Relaxed structures from a DFT study of C on Si's site near the interface of SiO2 on 4H-SiC(11-20)

They can include metastable forms and reference structures, such as a clean host or a free molecule. Learned potentials proposed many of the starting structures, and made any amorphous part.

A periodic cell (C81H4O57Si105, charge -2), relaxed in r2SCAN:
247
Lattice="10.6618 0 0 0 10.0772 0 0.455 0.5969 26.1351" pbc="T T T"
C 8.139 2.079 0.507
C 2.825 2.076 0.595
Si 6.373 7.594 0.65
C 6.549 9.483 0.556
Si 2.731 0.133 0.654
Si 8.28 0.154 0.652
Si 4.582 5.192 0.733
C 4.558 7.079 0.655
Si 1.021 2.618 0.784
Si 6.358 2.691 0.774
C 0.943 4.496 0.792
C 6.344 4.565 0.83
Si 9.941 5.353 0.839
Si 1.021 7.803 0.787
C 10.052 7.109 0.877
C 1.094 9.592 0.871
Si 5.507 0.124 2.148
Si 9.04 2.705 2.149
Si 0.186 0.14 2.236
Si 3.707 2.663 2.178
C 3.69 4.553 2.25
C 7.263 7.084 2.236
Si 3.703 7.718 2.239
Si 9.076 7.728 2.208
C 3.745 9.615 2.199
C 9.052 9.632 2.237
C 0.13 2.043 2.287
C 5.484 2.019 2.262
C 9.018 4.573 2.304
Si 1.905 5.205 2.261
Si 7.261 5.202 2.319
C 1.969 7.072 2.309
Si 2.819 0.148 3.737
Si 8.158 0.168 3.747
C 2.809 2.051 3.746
C 8.144 2.061 3.739
C 6.388 9.6 3.74
Si 1.024 2.682 3.789
Si 6.367 2.666 3.783
C 1.027 4.566 3.821
C 6.351 4.556 3.831
Si 4.581 5.196 3.78
Si 9.914 5.216 3.806
C 4.613 7.092 3.785
C 9.91 7.109 3.835
Si 1.038 7.718 3.79
Si 6.384 7.715 3.76
C 1.042 9.607 3.837
Si 0.154 0.158 5.329
Si 5.481 0.153 5.279
C 5.474 2.047 5.327
C 0.142 2.055 5.343
Si 3.694 2.673 5.286
Si 9.03 2.683 5.291
C 3.694 4.564 5.33
Si 1.919 5.203 5.328
Si 7.253 5.199 5.336
C 7.259 7.094 5.328
Si 3.703 7.716 5.301
Si 9.036 7.726 5.33
C 3.707 9.605 5.308
C 9.032 9.617 5.323
C 9.027 4.569 5.351
C 1.929 7.093 5.352
Si 2.811 0.158 6.837
Si 8.141 0.164 6.84
C 2.806 2.055 6.846
Si 6.367 7.719 6.843
C 6.364 9.608 6.848
C 8.136 2.059 6.854
Si 1.027 2.683 6.862
Si 6.359 2.678 6.854
C 1.033 4.57 6.885
C 6.361 4.567 6.882
Si 4.586 5.199 6.851
Si 9.918 5.204 6.864
C 4.592 7.093 6.857
C 9.923 7.099 6.887
Si 1.038 7.722 6.865
C 1.034 9.61 6.89
C 5.468 2.057 8.408
C 10.797 2.061 8.424
Si 3.69 2.679 8.375
Si 9.022 2.684 8.388
C 3.699 4.568 8.405
C 9.03 4.572 8.411
Si 1.924 5.203 8.404
Si 7.254 5.202 8.398
C 1.929 7.098 8.416
C 7.259 7.098 8.398
Si 3.704 7.718 8.378
Si 9.035 7.724 8.398
C 3.697 9.607 8.395
C 9.024 9.614 8.401
Si 5.472 10.238 8.378
Si 10.803 10.243 8.403
C 2.796 2.054 9.919
C 8.127 2.061 9.941
Si 6.352 2.682 9.942
Si 4.592 5.199 9.929
Si 9.924 5.205 9.929
C 4.599 7.093 9.917
C 9.931 7.1 9.945
Si 1.041 7.726 9.938
Si 6.375 7.723 9.919
C 6.355 9.613 9.935
Si 2.801 10.237 9.922
Si 8.133 10.243 9.925
Si 1.021 2.686 9.955
C 1.038 4.574 9.96
C 6.368 4.571 9.95
C 1.022 9.617 9.957
Si 3.675 2.676 11.442
Si 3.713 7.71 11.437
C 5.451 2.064 11.498
C 10.78 2.078 11.53
Si 9.009 2.689 11.469
C 3.704 4.559 11.476
C 9.042 4.577 11.474
Si 1.937 5.207 11.485
Si 7.264 5.205 11.472
C 1.938 7.101 11.479
C 7.288 7.102 11.46
Si 9.059 7.733 11.471
C 3.687 9.6 11.473
C 9.015 9.62 11.474
Si 5.451 10.248 11.463
Si 10.791 10.255 11.486
C 2.742 2.034 12.932
C 4.656 7.035 12.918
C 8.089 2.046 13.01
Si 6.336 2.687 13.049
C 6.385 4.57 13.035
Si 4.604 5.158 13.012
Si 9.957 5.23 12.981
C 9.961 7.113 13.024
Si 1.081 7.743 13.024
Si 6.391 7.738 12.964
C 1.006 9.619 13.03
C 6.313 9.629 13.005
Si 2.773 10.231 13.001
Si 8.091 10.226 12.999
Si 1.024 2.724 13.073
C 1.088 4.622 13.067
Si 3.864 7.68 14.413
Si 3.572 2.595 14.452
Si 8.977 2.733 14.451
C 9.043 4.612 14.494
Si 7.293 5.301 14.508
C 7.268 7.161 14.518
Si 9.028 7.702 14.543
C 3.728 9.522 14.496
C 8.994 9.558 14.486
Si 10.703 10.219 14.524
C 5.36 2.041 14.582
C 10.722 2.038 14.601
C 3.73 4.499 14.601
Si 1.997 5.326 14.613
C 2.081 7.208 14.553
Si 5.456 10.222 14.592
H 8.504 9.935 15.39
H 2.875 2.088 15.649
O 0.966 5.055 15.846
O 4.765 7.265 15.754
O 3.066 9.482 15.825
O 5.472 2.697 15.899
O 6.444 5.006 15.874
Si 10.02 5.311 15.93
O 9.705 6.922 15.874
O 0.566 9.477 15.882
O 6.205 9.469 15.853
O 8.445 2.342 15.972
O 0.334 2.428 16.015
Si 4.991 4.292 15.998
Si 6.303 7.821 15.987
Si 1.787 8.414 15.975
Si 9.674 2.8 16.957
O 9.602 4.422 17.235
O 4.352 4.652 17.422
O 6.95 7.489 17.442
O 1.645 7.626 17.366
O 9.649 2.051 18.35
Si 7.155 8.131 18.933
Si 4.544 4.342 18.99
Si 1.707 7.849 18.964
O 8.588 8.9 18.996
O 5.846 9.062 19.137
O 3.271 8.144 19.224
O 3.927 2.907 19.297
O 6.115 4.334 19.34
O 0.594 8.96 19.36
O 3.797 10.521 19.637
O 1.393 6.523 19.838
Si 9.301 2.136 19.928
O 3.776 5.44 19.866
Si 4.41 9.076 19.878
Si 9.807 9.236 20.04
O 1.68 1.991 20.217
O 7.748 2.472 20.158
O 7.181 7.085 20.151
Si 3.279 1.803 20.256
O 9.665 0.69 20.498
Si 6.853 3.714 20.649
O 10.167 3.255 20.692
Si 2.479 5.758 20.782
Si 0.991 3.013 21.279
O 1.785 4.418 21.31
O 7.721 4.88 21.329
O 9.696 8.414 21.413
O 4.598 8.671 21.422
Si 7.143 6.357 21.603
O 5.756 3.279 21.719
O 3.66 1.868 21.814
O 3.001 6.657 22.02
O 5.62 6.366 22.148
Si 4.395 7.401 22.418
Si 4.951 2.272 22.683
O 1.03 2.365 22.744
O 8.071 7.023 22.736
Si 8.887 8.404 22.821
O 5.835 0.975 22.969
O 7.898 9.654 22.998
Si 7.145 0.716 23.881
O 8.055 2.057 23.897
O 4.418 7.923 23.923
O 4.545 2.97 24.049
O 10.032 3.756 23.986
O 9.9 8.435 24.084
Si 0.859 3.142 24.161
O 0.622 10.184 24.18
O 2.233 4.025 24.319
O 7.595 4.563 24.431
C 10.288 9.656 24.563
Si 8.66 3.316 24.754
Si 3.62 3.683 25.163
O 6.541 10.426 25.341
O 7.433 7.364 25.449
Si 3.93 8.379 25.407
O 9.379 10.175 25.385
O 4.313 5.109 25.546
Si 7.798 5.765 25.541
O 3.908 10.013 25.517
O 0.74 2.494 25.628
O 2.419 7.836 25.647
O 9.391 5.547 25.733
H 6.031 2.847 25.752
H 1.89 5.521 26.05

A periodic cell (C81H4O57Si105, charge -1, net moment 1 μB), relaxed in r2SCAN:
247
Lattice="10.6618 0 0 0 10.0772 0 0.455 0.5969 26.1351" pbc="T T T"
C 8.136 2.083 0.506
Si 2.813 0.168 0.638
Si 8.258 0.162 0.644
C 2.84 2.084 0.592
C 4.559 7.087 0.649
Si 6.375 7.598 0.645
C 6.536 9.489 0.555
Si 4.583 5.197 0.725
Si 1.029 2.621 0.781
Si 6.356 2.701 0.769
C 0.939 4.497 0.781
C 6.344 4.574 0.82
Si 9.932 5.353 0.826
Si 1.035 7.726 0.787
C 10.047 7.12 0.857
C 1.164 9.559 0.963
Si 5.513 0.136 2.149
Si 9.032 2.717 2.146
Si 3.715 2.675 2.186
C 3.691 4.562 2.244
C 7.267 7.092 2.229
Si 3.713 7.716 2.236
Si 9.076 7.729 2.206
C 3.736 9.62 2.196
C 9.048 9.64 2.223
Si 0.15 0.174 2.291
C 5.485 2.027 2.259
C 0.131 2.055 2.283
C 9.02 4.583 2.295
Si 1.906 5.197 2.26
Si 7.259 5.209 2.313
C 1.973 7.079 2.308
Si 2.828 0.163 3.747
Si 8.151 0.178 3.748
C 2.811 2.06 3.744
C 8.145 2.069 3.732
C 6.384 9.604 3.733
Si 1.028 2.693 3.796
Si 6.368 2.675 3.785
C 1.028 4.575 3.816
C 6.353 4.564 3.824
Si 4.583 5.201 3.782
Si 9.912 5.219 3.807
C 4.614 7.099 3.778
C 9.911 7.115 3.826
Si 1.037 7.713 3.798
Si 6.387 7.719 3.76
C 1.05 9.608 3.823
Si 0.151 0.167 5.333
Si 5.483 0.161 5.284
C 0.143 2.062 5.338
C 5.476 2.055 5.323
Si 3.698 2.682 5.293
Si 9.029 2.69 5.294
C 3.696 4.572 5.325
C 9.028 4.575 5.345
Si 1.921 5.208 5.333
Si 7.253 5.205 5.338
C 1.93 7.099 5.346
C 7.26 7.101 5.322
Si 3.706 7.721 5.304
Si 9.036 7.73 5.33
C 3.708 9.611 5.303
C 9.03 9.623 5.312
Si 2.813 0.166 6.84
Si 8.141 0.171 6.842
C 2.807 2.061 6.843
C 8.138 2.065 6.849
Si 6.368 7.724 6.845
C 6.365 9.614 6.842
Si 1.029 2.689 6.867
Si 6.361 2.685 6.857
C 1.033 4.577 6.88
C 6.362 4.573 6.877
Si 4.587 5.205 6.855
Si 9.918 5.21 6.867
C 4.593 7.1 6.851
C 9.923 7.105 6.879
Si 1.038 7.725 6.867
C 1.035 9.615 6.877
C 5.47 2.062 8.405
C 10.799 2.066 8.418
Si 3.691 2.685 8.379
Si 9.023 2.69 8.39
C 3.699 4.574 8.401
C 9.031 4.578 8.407
Si 1.924 5.208 8.407
Si 7.255 5.208 8.401
C 1.929 7.103 8.411
C 7.259 7.103 8.394
Si 3.705 7.724 8.38
Si 9.035 7.73 8.399
C 3.697 9.613 8.39
C 9.025 9.619 8.395
Si 5.473 10.244 8.381
Si 10.803 10.249 8.403
C 2.797 2.059 9.916
C 8.129 2.067 9.938
Si 6.353 2.688 9.944
C 6.368 4.577 9.947
Si 4.592 5.204 9.932
Si 9.924 5.21 9.932
C 4.599 7.099 9.913
C 9.931 7.106 9.94
Si 1.041 7.731 9.94
Si 6.375 7.728 9.921
C 6.356 9.618 9.931
Si 2.801 10.243 9.924
Si 8.133 10.248 9.926
Si 1.022 2.691 9.957
C 1.038 4.579 9.956
C 1.023 9.623 9.951
Si 3.676 2.682 11.444
Si 3.712 7.715 11.438
C 5.453 2.069 11.496
C 10.781 2.083 11.527
Si 9.011 2.694 11.472
C 3.704 4.564 11.474
C 9.042 4.582 11.471
Si 1.937 5.212 11.487
Si 7.265 5.21 11.474
C 1.937 7.106 11.476
C 7.287 7.107 11.458
Si 9.059 7.738 11.472
C 3.687 9.605 11.47
C 9.015 9.625 11.47
Si 5.452 10.253 11.465
Si 10.791 10.26 11.487
C 2.743 2.038 12.929
C 4.656 7.04 12.916
C 8.091 2.051 13.009
C 6.385 4.575 13.034
Si 4.604 5.163 13.014
Si 9.956 5.234 12.983
C 9.96 7.117 13.021
Si 1.08 7.747 13.024
Si 6.391 7.742 12.965
C 1.006 9.623 13.027
C 6.312 9.634 13.004
Si 2.773 10.236 13.002
Si 8.091 10.231 13
Si 1.025 2.729 13.075
Si 6.337 2.692 13.05
C 1.088 4.626 13.065
Si 3.863 7.684 14.413
Si 3.573 2.599 14.452
Si 8.979 2.736 14.455
C 9.043 4.616 14.494
Si 7.292 5.305 14.51
C 7.268 7.165 14.517
Si 9.027 7.707 14.543
C 3.727 9.526 14.496
C 8.994 9.562 14.484
Si 10.703 10.223 14.526
C 5.361 2.045 14.582
C 10.724 2.042 14.602
C 3.729 4.503 14.6
Si 1.997 5.33 14.613
C 2.08 7.212 14.55
Si 5.455 10.226 14.594
H 8.503 9.94 15.388
H 2.874 2.089 15.648
O 0.966 5.059 15.844
O 4.763 7.267 15.751
O 3.066 9.483 15.825
O 5.471 2.702 15.898
O 6.441 5.012 15.875
Si 10.02 5.317 15.931
O 9.705 6.928 15.872
O 0.566 9.477 15.882
O 6.205 9.471 15.852
O 8.451 2.345 15.978
O 0.339 2.433 16.014
Si 4.989 4.296 16
Si 6.3 7.823 15.986
Si 1.787 8.414 15.976
Si 9.682 2.807 16.959
O 9.604 4.428 17.236
O 4.346 4.647 17.427
O 6.941 7.491 17.444
O 1.647 7.619 17.366
O 9.671 2.066 18.358
Si 7.148 8.137 18.931
Si 4.54 4.307 18.987
Si 1.712 7.813 18.966
O 8.589 8.892 18.994
O 5.839 9.073 19.14
O 3.286 8.075 19.231
O 3.973 2.841 19.265
O 6.111 4.337 19.343
O 0.605 8.93 19.373
O 3.719 10.466 19.651
O 1.387 6.487 19.842
Si 9.304 2.127 19.93
O 3.742 5.352 19.898
Si 4.398 9.047 19.873
Si 9.813 9.222 20.031
Si 3.274 1.785 20.239
O 1.681 2.019 20.218
O 7.75 2.466 20.151
O 7.168 7.097 20.158
O 9.673 0.677 20.49
Si 6.862 3.714 20.64
O 10.153 3.229 20.742
Si 2.457 5.724 20.804
Si 0.982 2.993 21.311
O 7.73 4.881 21.322
O 1.745 4.413 21.392
O 9.692 8.414 21.416
O 4.603 8.655 21.421
Si 7.142 6.354 21.598
O 5.777 3.277 21.725
O 3.663 1.873 21.799
O 2.998 6.64 22.026
O 5.622 6.346 22.156
Si 4.396 7.382 22.405
Si 4.953 2.274 22.666
O 8.063 7.023 22.742
O 1.023 2.299 22.772
Si 8.875 8.406 22.812
O 5.819 0.969 22.975
O 7.889 9.652 23.009
Si 7.13 0.713 23.877
O 8.047 2.05 23.905
O 4.421 7.914 23.916
O 4.544 2.969 24.039
O 10.051 3.729 24.033
O 9.906 8.437 24.067
Si 0.867 3.095 24.176
O 2.22 4.003 24.339
O 7.599 4.561 24.425
O 0.776 9.988 24.501
C 10.332 9.566 24.67
Si 8.651 3.308 24.753
Si 3.63 3.687 25.148
O 6.523 10.431 25.345
O 7.436 7.373 25.445
Si 3.942 8.372 25.389
O 9.376 10.17 25.387
O 4.306 5.117 25.541
Si 7.796 5.771 25.524
O 3.892 10.015 25.492
O 0.78 2.414 25.646
O 2.432 7.824 25.645
H 6.03 2.853 25.747
O 9.39 5.561 25.719
H 1.89 5.513 26.037

A periodic cell (C81H4O57Si105, charge -1, net moment 1 μB), relaxed in r2SCAN:
247
Lattice="10.6618 0 0 0 10.0772 0 0.455 0.5969 26.1351" pbc="T T T"
C 8.138 2.06 0.507
Si 1.032 7.871 0.537
C 2.845 2.108 0.589
C 6.487 9.499 0.618
Si 8.235 0.109 0.671
Si 2.838 0.189 0.65
Si 4.579 5.197 0.721
C 4.578 7.085 0.675
C 9.928 7.253 0.657
Si 6.354 7.607 0.67
Si 1.022 2.623 0.767
Si 6.354 2.686 0.771
C 0.909 4.527 0.752
C 6.338 4.561 0.823
Si 9.902 5.371 0.76
C 1.209 9.626 1.023
Si 9.03 2.727 2.13
Si 5.495 0.144 2.171
Si 3.708 2.692 2.186
C 3.672 4.578 2.233
Si 1.887 5.236 2.235
C 1.901 7.11 2.239
C 7.26 7.105 2.235
Si 3.664 7.724 2.219
Si 9.038 7.774 2.212
C 3.731 9.629 2.211
Si 0.151 0.198 2.31
C 5.476 2.036 2.266
C 0.125 2.078 2.28
C 9.025 4.622 2.265
Si 7.249 5.22 2.307
C 9.045 9.657 2.261
C 2.804 2.075 3.743
C 8.141 2.095 3.727
C 6.378 9.619 3.746
Si 2.818 0.176 3.75
Si 8.142 0.199 3.764
Si 1.025 2.711 3.792
Si 6.359 2.689 3.784
C 1.025 4.592 3.802
C 6.343 4.58 3.817
Si 4.567 5.217 3.772
Si 9.914 5.224 3.793
C 4.586 7.113 3.766
C 9.914 7.122 3.765
Si 1.04 7.735 3.759
Si 6.363 7.735 3.759
C 1.042 9.627 3.838
Si 0.148 0.181 5.341
Si 5.476 0.174 5.291
C 0.139 2.078 5.335
C 5.471 2.068 5.324
Si 3.692 2.695 5.292
Si 9.026 2.705 5.291
C 3.689 4.584 5.32
C 9.022 4.592 5.332
Si 1.915 5.224 5.323
Si 7.244 5.218 5.332
C 1.919 7.115 5.328
C 7.251 7.113 5.312
Si 3.695 7.735 5.3
Si 9.028 7.744 5.3
C 3.702 9.625 5.307
C 9.026 9.636 5.317
Si 2.809 0.178 6.844
Si 8.137 0.181 6.847
C 2.804 2.074 6.843
C 8.135 2.077 6.847
C 4.587 7.112 6.846
Si 6.363 7.737 6.843
C 6.361 9.625 6.846
Si 1.026 2.702 6.866
Si 6.357 2.696 6.858
C 1.03 4.59 6.873
C 6.358 4.586 6.873
Si 4.582 5.217 6.851
Si 9.915 5.221 6.857
C 9.917 7.118 6.852
Si 1.034 7.739 6.856
C 1.031 9.628 6.882
C 5.468 2.073 8.405
C 10.797 2.078 8.419
Si 3.689 2.695 8.38
Si 9.021 2.701 8.39
C 3.697 4.585 8.399
C 9.029 4.59 8.4
Si 1.921 5.219 8.404
Si 7.252 5.218 8.399
C 1.924 7.114 8.403
C 7.256 7.114 8.389
Si 3.701 7.734 8.379
Si 9.032 7.74 8.387
C 3.694 9.623 8.392
C 9.023 9.629 8.396
Si 5.47 10.255 8.385
Si 10.801 10.259 8.407
C 2.797 2.068 9.918
C 8.129 2.076 9.938
Si 6.352 2.697 9.946
C 6.367 4.586 9.947
Si 4.59 5.213 9.933
Si 9.923 5.219 9.929
C 4.597 7.108 9.913
C 9.929 7.115 9.931
Si 1.04 7.739 9.938
Si 6.373 7.737 9.921
C 6.355 9.627 9.934
Si 2.801 10.252 9.929
Si 8.132 10.257 9.928
Si 1.022 2.7 9.959
C 1.037 4.588 9.954
C 1.022 9.632 9.953
Si 3.676 2.689 11.448
Si 3.712 7.722 11.443
C 5.454 2.076 11.497
C 10.782 2.091 11.529
Si 9.011 2.701 11.475
C 3.704 4.572 11.477
C 9.042 4.589 11.47
Si 1.937 5.22 11.489
Si 7.264 5.217 11.475
C 1.937 7.114 11.476
C 7.287 7.115 11.457
Si 9.059 7.745 11.469
C 3.687 9.613 11.474
C 9.015 9.632 11.472
Si 5.452 10.261 11.469
Si 10.792 10.267 11.491
C 2.744 2.044 12.933
C 4.655 7.047 12.922
C 8.093 2.057 13.013
C 6.386 4.581 13.037
Si 4.604 5.169 13.02
Si 9.957 5.239 12.986
C 9.963 7.122 13.02
Si 6.392 7.748 12.968
Si 1.083 7.752 13.03
C 1.008 9.629 13.031
C 6.313 9.64 13.006
Si 2.774 10.241 13.008
Si 8.093 10.236 13.003
Si 1.026 2.735 13.079
Si 6.339 2.698 13.053
C 1.089 4.632 13.068
Si 3.868 7.69 14.425
Si 3.575 2.605 14.456
Si 8.981 2.739 14.463
C 9.042 4.618 14.499
Si 7.292 5.31 14.515
C 7.272 7.171 14.518
Si 9.031 7.708 14.545
C 3.728 9.531 14.505
C 8.997 9.565 14.486
Si 10.706 10.226 14.53
C 10.726 2.045 14.607
C 5.363 2.05 14.582
C 3.732 4.508 14.609
Si 1.998 5.335 14.62
C 2.083 7.217 14.562
Si 5.457 10.232 14.598
H 8.505 9.942 15.39
H 2.879 2.091 15.652
O 0.968 5.058 15.849
O 4.777 7.278 15.763
O 3.068 9.487 15.835
O 5.48 2.704 15.898
O 6.44 5.019 15.881
Si 10.021 5.313 15.938
O 9.711 6.926 15.871
O 0.568 9.481 15.887
O 6.212 9.482 15.854
O 8.456 2.342 15.985
O 0.343 2.43 16.02
Si 4.992 4.295 16.012
Si 6.317 7.836 15.994
Si 1.788 8.419 15.993
Si 9.688 2.797 16.973
O 9.609 4.42 17.243
O 4.355 4.621 17.448
O 6.997 7.515 17.437
O 1.642 7.637 17.388
O 9.68 2.042 18.366
Si 4.562 4.246 19.002
Si 1.747 7.761 18.995
Si 7.178 8.083 18.962
O 3.33 8.012 19.231
O 8.641 8.768 19.156
O 5.885 9.047 19.158
O 3.953 2.796 19.274
O 6.139 4.22 19.326
O 0.648 8.847 19.49
O 3.744 10.409 19.639
O 1.443 6.4 19.825
Si 9.336 2.067 19.947
O 3.811 5.299 19.944
Si 4.435 8.996 19.873
O 7.095 6.972 20.117
O 7.779 2.381 20.187
Si 9.868 9.143 20.182
Si 3.294 1.716 20.253
O 1.699 1.937 20.252
O 9.72 0.628 20.517
Si 6.881 3.631 20.644
O 10.183 3.182 20.747
Si 2.503 5.665 20.821
Si 1.007 2.938 21.324
O 7.732 4.811 21.322
O 1.791 4.347 21.401
O 4.636 8.602 21.42
Si 7.121 6.28 21.582
O 9.812 8.42 21.624
O 5.785 3.211 21.725
O 3.7 1.774 21.811
O 3.008 6.608 22.042
O 5.609 6.263 22.165
Si 4.419 7.337 22.412
Si 4.981 2.206 22.681
O 8.03 6.979 22.695
O 1.032 2.26 22.796
O 5.878 0.926 23.009
Si 8.911 8.3 22.978
O 7.943 9.569 23.135
Si 7.177 0.66 23.933
O 8.105 1.99 23.937
O 4.495 7.908 23.91
O 4.539 2.928 24.035
O 10.062 3.73 24.052
Si 0.875 3.086 24.178
O 2.225 4.001 24.342
O 9.716 7.989 24.332
O 7.588 4.517 24.43
Si 8.663 3.277 24.761
Si 3.644 3.684 25.135
O 0.752 9.145 25.163
Si 4.017 8.348 25.39
C 10.182 8.728 25.42
O 6.507 10.456 25.397
O 4.33 5.113 25.522
Si 7.752 5.753 25.509
O 7.387 7.357 25.471
O 3.876 9.991 25.504
O 0.8 2.377 25.635
O 9.319 9.908 25.558
O 9.355 5.571 25.688
O 2.586 7.675 25.693
H 6.023 2.847 25.751
H 1.887 5.535 26.021

A periodic cell (C81H4O57Si105, charge -2), relaxed in r2SCAN:
247
Lattice="10.6618 0 0 0 10.0772 0 0.455 0.5969 26.1351" pbc="T T T"
Si 6.648 7.613 0.44
C 8.135 2.073 0.518
Si 0.97 7.882 0.504
C 2.838 2.122 0.581
C 4.63 7.111 0.629
C 6.463 9.535 0.633
Si 2.826 0.181 0.655
Si 8.188 0.16 0.719
C 0.877 4.55 0.744
Si 4.59 5.239 0.696
C 9.851 7.274 0.67
Si 1.012 2.646 0.772
Si 6.337 2.673 0.781
C 6.322 4.528 0.828
Si 9.848 5.38 0.76
C 1.124 9.67 0.839
Si 9.025 2.735 2.134
Si 5.475 0.131 2.152
Si 0.129 0.197 2.237
Si 3.704 2.706 2.169
C 3.664 4.589 2.213
Si 1.879 5.245 2.216
C 1.895 7.101 2.204
C 7.278 7.089 2.204
Si 3.683 7.723 2.16
C 3.711 9.636 2.21
C 5.46 2.028 2.274
C 0.112 2.089 2.281
C 9.009 4.614 2.27
Si 7.24 5.218 2.285
Si 9.037 7.77 2.262
C 9.021 9.663 2.286
Si 2.811 0.183 3.728
C 2.797 2.083 3.735
C 8.128 2.098 3.73
Si 4.557 5.224 3.747
C 4.577 7.117 3.743
Si 1.049 7.739 3.723
Si 6.357 7.728 3.701
C 6.367 9.615 3.735
Si 8.127 0.202 3.767
Si 1.016 2.716 3.779
Si 6.346 2.693 3.774
C 1.018 4.595 3.792
C 6.332 4.582 3.808
Si 9.909 5.227 3.784
C 9.927 7.123 3.791
C 1.038 9.636 3.779
Si 0.144 0.182 5.297
Si 5.468 0.172 5.269
C 0.132 2.079 5.326
C 5.463 2.069 5.32
Si 3.685 2.7 5.274
Si 9.018 2.708 5.279
C 3.683 4.589 5.308
C 9.015 4.594 5.327
Si 1.911 5.23 5.301
Si 7.236 5.223 5.311
C 1.919 7.122 5.311
C 7.245 7.116 5.289
Si 3.694 7.739 5.272
Si 9.024 7.746 5.297
C 3.693 9.629 5.295
C 9.022 9.638 5.317
Si 2.804 0.181 6.823
Si 8.133 0.184 6.835
C 2.798 2.077 6.834
C 8.129 2.08 6.842
Si 1.02 2.705 6.847
Si 6.35 2.699 6.842
Si 4.577 5.221 6.831
Si 9.91 5.225 6.843
C 4.583 7.116 6.832
Si 1.032 7.742 6.832
Si 6.36 7.739 6.817
C 6.356 9.628 6.835
C 1.025 4.594 6.862
C 6.353 4.589 6.863
C 9.914 7.12 6.852
C 1.026 9.631 6.856
C 5.463 2.076 8.397
C 10.793 2.08 8.408
Si 3.684 2.699 8.364
Si 9.016 2.704 8.376
C 3.692 4.588 8.388
C 9.024 4.592 8.393
Si 1.917 5.222 8.386
Si 7.247 5.222 8.382
C 1.921 7.118 8.39
C 7.252 7.117 8.376
Si 3.699 7.738 8.359
Si 9.029 7.742 8.376
C 3.69 9.627 8.38
C 9.019 9.632 8.389
Si 5.466 10.257 8.367
Si 10.797 10.262 8.382
C 2.793 2.072 9.908
C 8.125 2.079 9.93
Si 1.018 2.703 9.943
Si 6.348 2.7 9.931
C 1.034 4.592 9.944
C 6.364 4.589 9.937
Si 4.586 5.217 9.916
Si 9.919 5.222 9.915
C 4.594 7.111 9.903
C 9.926 7.117 9.924
Si 1.038 7.742 9.921
Si 6.37 7.74 9.904
C 1.018 9.635 9.938
C 6.351 9.63 9.923
Si 2.798 10.255 9.912
Si 8.129 10.259 9.915
Si 3.672 2.692 11.433
C 7.284 7.118 11.447
Si 3.711 7.726 11.43
C 5.45 2.08 11.487
C 10.778 2.094 11.519
Si 9.007 2.704 11.462
C 3.701 4.576 11.466
C 9.039 4.592 11.462
Si 1.933 5.223 11.475
Si 7.261 5.22 11.461
C 1.935 7.118 11.467
Si 9.057 7.747 11.457
C 3.683 9.616 11.463
C 9.012 9.635 11.462
Si 5.449 10.264 11.454
Si 10.789 10.27 11.474
C 2.74 2.047 12.923
C 4.653 7.051 12.916
C 8.089 2.06 13.004
Si 6.335 2.701 13.038
C 6.383 4.585 13.027
Si 4.601 5.173 13.007
Si 9.953 5.242 12.975
C 9.962 7.125 13.011
Si 1.083 7.755 13.02
Si 6.39 7.751 12.957
C 1.006 9.632 13.018
C 6.31 9.643 12.995
Si 2.772 10.244 12.995
Si 8.09 10.238 12.991
Si 1.022 2.738 13.067
C 1.086 4.636 13.058
Si 3.572 2.608 14.443
Si 3.87 7.694 14.422
Si 8.976 2.742 14.453
C 9.038 4.621 14.49
Si 7.288 5.315 14.506
C 7.271 7.176 14.509
Si 9.031 7.71 14.533
C 3.726 9.535 14.496
C 8.995 9.568 14.475
Si 10.704 10.23 14.514
C 10.722 2.049 14.597
C 5.36 2.054 14.568
C 3.729 4.512 14.598
Si 1.996 5.339 14.609
C 2.083 7.221 14.559
Si 5.455 10.236 14.584
H 8.505 9.946 15.379
H 2.879 2.097 15.641
O 0.965 5.059 15.839
O 4.784 7.29 15.761
O 3.067 9.493 15.829
O 6.214 9.494 15.842
O 5.481 2.707 15.883
O 6.435 5.025 15.873
Si 10.018 5.314 15.928
O 9.711 6.927 15.861
O 0.566 9.49 15.873
O 8.452 2.344 15.975
O 0.338 2.429 16.012
Si 4.989 4.296 16
Si 6.327 7.848 15.991
Si 1.785 8.428 15.991
Si 9.682 2.795 16.968
O 9.606 4.419 17.233
O 4.342 4.61 17.433
O 7.033 7.542 17.426
O 1.624 7.664 17.395
O 9.668 2.037 18.358
Si 4.562 4.221 18.985
Si 1.755 7.753 19.006
Si 7.182 8.053 18.982
O 5.906 9.046 19.148
O 3.338 8.021 19.212
O 3.891 2.801 19.266
O 6.145 4.137 19.265
O 8.654 8.681 19.282
O 0.653 8.805 19.559
O 3.779 10.412 19.629
O 1.48 6.362 19.793
Si 9.339 2.05 19.947
O 3.864 5.304 19.935
Si 4.453 8.99 19.865
O 7 6.895 20.072
O 7.78 2.342 20.195
Si 3.286 1.699 20.259
O 1.686 1.881 20.264
Si 9.889 9.113 20.288
O 9.728 0.615 20.511
Si 6.866 3.594 20.617
O 10.194 3.173 20.727
Si 2.539 5.641 20.802
Si 1.012 2.915 21.32
O 7.709 4.778 21.286
O 1.83 4.309 21.352
O 4.652 8.58 21.402
Si 7.112 6.251 21.562
O 5.738 3.211 21.675
O 3.692 1.754 21.815
O 9.889 8.494 21.777
O 3.022 6.59 22.02
O 5.626 6.266 22.205
Si 4.423 7.334 22.423
O 8.116 6.942 22.579
Si 4.971 2.216 22.68
O 1.028 2.268 22.799
O 5.903 0.966 22.995
Si 8.889 8.273 23.066
O 7.845 9.489 23.167
Si 7.174 0.649 23.947
O 8.191 1.912 23.925
O 4.436 7.947 23.889
O 4.533 2.952 24.021
O 10.057 3.743 24.039
Si 0.873 3.106 24.18
O 2.227 4.015 24.322
O 7.568 4.39 24.405
O 9.613 8.036 24.48
Si 8.687 3.215 24.764
Si 3.641 3.702 25.136
O 7.088 7.121 25.184
Si 3.992 8.352 25.398
O 6.49 10.499 25.401
O 4.329 5.128 25.505
Si 7.671 5.646 25.45
O 3.898 10.001 25.522
O 0.771 2.435 25.642
O 2.503 7.715 25.613
O 1.128 9.85 25.638
O 9.283 5.584 25.692
O 9.34 9.959 25.654
H 6.009 2.817 25.767
C 9.238 8.517 25.789
H 1.856 5.559 26.012
